First-principles data

Task: estimate the DFT-r2SCAN result for the (110) face of RuNi4Ga5 (#123) (4.2 Å film).
Answer: vacuum work function 4.8 eV

Task: estimate the DFT (LDA) result for the (11-20) surface of LaZnAsN (P63mc) (10.0 Å film).
Answer: vacuum work function 4.2 eV

Task: estimate the r2SCAN+SOC result for the (110) face of Ta9Nb2 (#12) (8.9 Å film).
Answer: vacuum work function 4.1 eV

Q: What does vdW-DF2 give for a phosphorus-on-oxygen substitution (PO) (next to 4 Sn) in a sheet of Sn3CuO4 (1 in 16) (remark: doubtful)?
A: The vacuum work function is 5.1 eV.

Q: What does DFT-r2SCAN give for the (100) face of Ag2Cu7 (#12) (15.6 Å film)?
A: The vacuum work function is 4.4 eV.

Q: What does DFT-r2SCAN give for a (11-20)-oriented film of NbPtCu (about 9 Å thick, with Mn for the outermost Cu)?
A: The vacuum work function is 4.6 eV.

Q: What does DFT-HSE06 give for the (10-10) surface of Ti2TaRu6Al3 (P-3m1) (11.1 Å film)?
A: The vacuum work function is 4.1 eV.

Q: What does WC give for the (11-20) face of Ba2PtPdGa6 (#166) (13.1 Å film)?
A: The vacuum work function is 3.4 eV.

Task: estimate the DFT (LDA) result for the (010) face of ZrTiTe3 (#11) (5.7 Å film).
Answer: vacuum work function 4.8 eV

Q: What does vdW-DF-cx give for the (010) face of RuCoNi (#25) (12.5 Å film)?
A: The vacuum work function is 4.6 eV.

Q: What does DFT-HSE06 give for the (101) surface of Pt3Ga (I4/mcm) (9.0 Å film)?
A: The vacuum work function is 5.1 eV.

Q: What does TM give for the (110) surface of Ru2GeSi (Fm-3m) (4.2 Å film)?
A: The vacuum work function is 4.8 eV.

Q: What does vdW-DF2 give for the (11-20) face of PtCuAl (#164) (8.5 Å film) (remark: doubtful)?
A: The vacuum work function is 5.2 eV.

Q: What does DFT-r2SCAN give for the (110) face of Ta3Mn (#123) (6.6 Å film)?
A: The vacuum work function is 4.7 eV.

Task: estimate the DFT-HSE06 result for the (10-10) face of Y3Ni2AuIn3 (#189) (19.5 Å film).
Answer: vacuum work function 3.5 eV

Task: estimate the TM result for the (0001) face of Pt3Ag2 (#166) (11.7 Å film).
Answer: vacuum work function 5.8 eV